Calculated properties

At the DFT (LDA) level, a neutral As vacancy (site 5 of 5) in Ga4AlAs5 (Cm) (30-atom cell, from the pure elements) shows a formation energy of 3.47 eV.

At the DFT-PBE level, a neutral oxygen interstitial in 6H-perovskite Ru2Ba3LiO9 (30-atom cell, from the pure elements) (remark: not the ground state; doubtful) shows a formation energy of 1.09 eV.

At the MACE-MPA-0 (machine-learned potential) level, a neutral Mn vacancy in MnS (R-3m) (28-atom cell, Mn-rich) shows a formation energy of -0.28 eV.

According to MACE-MPA-0 (machine-learned potential), neutral sodium on the lithium site in Nb2LiNaO6 (R3) (40-atom cell, from the pure elements) has a formation energy of 0.30 eV.